Simulation summary

Cr2Ta2C3 (C2/m)
functional: HISS
remark: without LO-TO splitting
maximum zone-center phonon frequency (no LO-TO splitting): 782 cm^-1

TaNi5Al4 (P4/mmm)
functional: PET-OMat-S (machine-learned potential)
isotropic shear modulus μ (Hill approximation): 65.37 GPa
VRH Young's modulus: 173.4 GPa
second-order elastic constant C11: 208.3 GPa
second-order elastic constant C12: 142.3 GPa
second-order elastic constant C13: 150.2 GPa
second-order elastic constant C33: 199.9 GPa

Ge5SSe2Te2 (R3m)
functional: PBEsol
E_form: -0.2 eV per atom

ordered Mg2Ge0.5Sn0.5 (R-3m)
functional: PBEsol
E_form: -0.2 eV per atom

AgCr4NiSe8 (F-43m)
functional: HSE12
remark: doubtful
magnetization M: 0.7 Bohr magnetons per atom

In4AlAs4Sb (R3m)
functional: HSE06
volume per atom: 29 A^3/atom

PbZn3TeSe2S (Pm)
functional: r2SCAN
volume per atom: 26 A^3/atom

B3Al2P4As (R3m)
functional: r2SCAN
E_form: -0.2 eV per atom

NbGa (Cmcm)
functional: r2SCAN+rVV10
DOS within ~0.2 eV of EF: 0.245 states/eV per atom
⟨vF⟩: 4.646 10⁵ m/s

ordered Ta5Mo0.5W0.5 (P-1)
functional: PBEsol
volume per atom: 17 A^3/atom

K2CdZrO4 (I-4)
functional: MACE-MPA-0 (machine-learned potential)
remark: doubtful: it relaxed to a cell whose proportions differ from the given one's by over 8%
E_form: -2.2 eV per atom

2H-Si0.5Ge0.5, (0001) plane strained biaxially by +1.2%
functional: PBEsol on HSE06 bands + SOC
μe,⊥(300 K) along the strain-plane normal: 365.2 cm²/(V s)